DFT results

According to r²SCAN+rVV10, the Tl(0001)–Na₂O(111) (antifluorite structure) interface has an interface spacing of 2.71 Å.
At the r²SCAN+rVV10 level, the Mo(110)–Si₃N₄(0001) (β-silicon nitride structure) interface shows an interface spacing of 1.80 Å.
At the r²SCAN+rVV10 level, the Ru(0001)–KBr(001) (rock salt structure) interface shows an interface spacing of 2.87 Å.
At the r²SCAN+rVV10 level, the Pt(001)–MgO(001) (rock salt structure) interface shows an interface spacing of 2.43 Å.